At the HSE06 on r2SCAN+rVV10 geometries level, Be-doped rock-salt MgO (2 Be replacing Mg in 16 formula units) (one quasi-random cell, (001) film at 0% biaxial strain, space group Cm) (remark: not checked against measurements) shows a theoretical bandgap of 6.44 eV.